Simulation summary

According to PBE+D3(BJ), HgO (space group P3221) (+0.75% biaxial strain in the (0001) plane) has an energy relative to the unstrained cell of 0.255 meV/atom and a mean in-plane stress, positive in tension of 0.398 GPa.
According to PET-OMAD-S+D3(BJ) (machine-learned potential), a 2D slab of ordered AlTe$_{0.25}$Se$_{0.5}$S$_{0.25}$ (+4% uniaxial strain in its plane, at right angles to a shortest lattice vector, other dimensions held) has an energy relative to the unstrained cell of 9.061 meV/atom and a uniaxial stress, positive in tension of 2.427 N/m.
According to DFT (LDA), B1 indium nitride (+0.75% biaxial strain in the (001) plane) has an energy relative to the unstrained cell of 1.384 meV/atom and a mean in-plane stress, positive in tension of 2.299 GPa.
According to DFT-PBEsol, MgGa2S2Se2 (space group C2) (+2.25% biaxial strain in the (001) plane) (remark: doubtful) has an energy relative to the unstrained cell of 5.397 meV/atom.
At the PET-OMat-S (machine-learned potential) level, V2MnCoAs2 (space group R3m) (-3% biaxial strain in the (11-20) plane) shows an energy relative to the unstrained cell of 25.56 meV/atom and a mean in-plane stress, positive in tension of -10.28 GPa.
According to DFT-PBEsol, K$_2$MgHfO$_4$ (space group #12) (-1% uniaxial strain along [001]) has an energy relative to the unstrained cell of 0.744 meV/atom and a uniaxial stress, positive in tension of -1.608 GPa.
At the MEAM (force field) level, L12 Ni$_3$Pt (space group #221) (+1.5% biaxial strain in the (001) plane) shows an energy relative to the unstrained cell of 4.166 meV/atom and a mean in-plane stress, positive in tension of 3.651 GPa.
At the PBE+D3(BJ)+SOC level, a 2D slab of indium monosulfide (-1.2% uniaxial strain along a shortest lattice vector) shows an energy relative to the unstrained cell of 0.778 meV/atom and a uniaxial stress, positive in tension of -0.652 N/m.